monoclinic Cs₂Np₂O₇ (space group C2/m, #12) / r2SCAN+U / formation energy -2.77 eV per atom
tetragonal ordered HgTe₀.₅S₀.₅ (space group I-42d, #122) / r2SCAN+rVV10 / formation energy -0.17 eV per atom
ZrBi (space group P4/nmm) / r2SCAN+rVV10 / formation energy -0.46 eV per atom
tetragonal AlP (space group P4₂/mnm, #136) / r²SCAN / formation energy -0.67 eV per atom [expt.: AlP (zinc blende, F-43m): formation enthalpy = -167 kJ/mol (298 K)]
NaAg2BiI6 (space group R3) / r2SCAN+rVV10 / formation energy -0.57 eV per atom
monoclinic BiAlO₃ (space group P2₁/c, #14) / r²SCAN / formation energy -2.21 eV per atom
tetragonal Ba₂Rh₄BiSb₃ (space group P-4m2, #115) / r²SCAN / formation energy -0.71 eV per atom
Ta6Cr5Ru (space group Immm) / r²SCAN / formation energy -0.05 eV per atom
tetragonal ThPaV₂O₈ (space group I-4, #82) / r2SCAN+U / formation energy -3.31 eV per atom
rhombohedral Y₈GeTe₄S₃ (space group R-3m, #166) / r2SCAN+rVV10 / formation energy -1.83 eV per atom
orthorhombic Mg₃RhIn (space group Cmcm, #63) / r²SCAN / formation energy -0.38 eV per atom
triclinic C₁₆H₂₂CdN₄O₈ (space group P-1, #2) / r2SCAN+rVV10 / formation energy -0.41 eV per atom
Ba4SiSb4 (space group P42/nmc) / r2SCAN+rVV10 / formation energy -1.05 eV per atom
trigonal CaHf₂P₃ (space group P-3m1, #164) / r²SCAN / formation energy -1.45 eV per atom
ScWRu2 (space group P4/mmm) / r²SCAN / formation energy -0.28 eV per atom
orthorhombic CaCu₂O₄ (space group Pbcm, #57) / r²SCAN / formation energy -1.48 eV per atom
monoclinic NaTl₃Th₂Te₆ (space group C2/m, #12) / r2SCAN+rVV10 / formation energy -1.03 eV per atom
triclinic Cs₄Cr₂S₅ (space group P-1, #2) / r2SCAN+rVV10 / formation energy -1.24 eV per atom
orthorhombic DyNiAl₄ (space group Cmcm, #63) / r²SCAN / formation energy -0.59 eV per atom
orthorhombic TiO₂ (space group Pnma, #62) / r²SCAN / formation energy -3.26 eV per atom [expt.: TiO2 (phase not stated): formation enthalpy = -944.7 kJ/mol (298 K)]
monoclinic Rb₂ZnPt₂O₆ (space group C2/m, #12) / r²SCAN / formation energy -1.19 eV per atom
Ti3Co2Au3 (space group P-62m) / r²SCAN / formation energy -0.39 eV per atom
EuOsO4 (space group P-1) / r²SCAN / formation energy -2.06 eV per atom
triclinic C₁₄H₁₈N₂O₄S (space group P-1, #2) / r2SCAN+rVV10 / formation energy -0.23 eV per atom